DFT results

When MgCd$_2$S$_3$ (space group Cmc2$_1$) is calculated with r2SCAN+rVV10, the incompressibility is 62 GPa.